DFT results

We ran r2SCAN ΔSCF on r2SCAN+rVV10 geometries on an N atom (in C16H41HfN4; bonded to 2 C and Hf; N-C 1.45 to 1.46 Å, N-Hf 2.08 Å; one of 2 alike) of reacted Hf(NEt2)4 (turned into C16H41HfN4 (with H from the slab, on O)) on amorphous SiO2 with a surface OH density of 4.1 nm⁻² (surface concentration Γ = 0.34 nm⁻²) (remark: its lab check passed, but had no case like this; one small patch, and a learned potential made the glass; the surface is metastable, as it has a lower form; other products may be lower) and found that its N 1s core-level binding energy (CLBE, from the surface's pre-adsorption vacuum level, aligned to one measured peak) is 402.39 eV.

We ran RPBE ΔSCF on r2SCAN+rVV10 geometries on a surface N atom (bonded to 6 Ti; 2.3 Å below the surface's top heavy atom; one of 12 alike) of fully NH-covered TiN(111), with NH on the N sites that continue the bulk lattice (remark: its lab check passed, but had no case like this; an idealized termination) and found that its N 1s core-level binding energy (CLBE, Fermi-level reference, aligned to one measured peak) is 397.11 eV and its N 1s CLS relative to the substrate component is -0.11 eV.

We ran HSE06 ΔSCF on r2SCAN+rVV10 geometries on a surface N atom (bonded to 2 H and Si, and to Zn of the adsorbate; level with the adsorbate-free surface's top heavy atom) beside intact adsorbed ZnEt2 on β-Si3N4(0001) with 6.0 NH2 and 6.0 NH per nm² (coverage 0.67 per nm²) (remark: its lab check passed, but had no case like this) and found that its N 1s core-level binding energy (CLBE, from the surface's pre-adsorption vacuum level, aligned to one measured peak) is 402.39 eV and its N 1s CLS relative to the substrate component is 1.96 eV.

We ran r2SCAN ΔSCF on r2SCAN+rVV10 geometries on a surface N atom (bonded to H and 3 Al; donating an H bond to N; 1.8 Å below the surface's top heavy atom; one of 6 alike) of NH2/H-terminated AlN(10-10) (one NH2 on each top-layer Al, one H on each top-layer N) (remark: its lab check passed, but had no case like this) and found that its E_B(N 1s) (E_vac = 0, calibrated to one experimental line) is 401.85 eV, its N 1s CLS relative to the substrate component is 0.98 eV, its initial-state contribution to the N 1s core-level shift relative to the substrate peak is 0.39 eV and its final-state (screening) contribution to the N 1s binding energy shift from the substrate line is 0.59 eV.

When an N atom (bonded to N and O) of intact adsorbed N2O on Ru(0001) surface with a 1/4 ML p(2×2) oxygen adlayer in hcp hollow sites (surface concentration Γ = 0.99 nm⁻²) is calculated with RPBE ΔSCF on r2SCAN+rVV10 geometries (remark: at best metastable, as a reacted form is lower), the N 1s core-level binding energy (CLBE, Fermi-level reference, aligned to one measured peak) is 402.57 eV.

When an N atom (bonded to 3 H, and to Hf of the surface; donating an H bond to O) of intact adsorbed NH3 on clean monoclinic HfO2(-111) surface (surface concentration Γ = 0.76 nm⁻²) is calculated with HSE06 ΔSCF on r2SCAN+rVV10 geometries (remark: its lab check passed, but had no case like this), the N 1s core-level binding energy (CLBE, from the surface's pre-adsorption vacuum level, aligned to one measured peak) is 405.74 eV.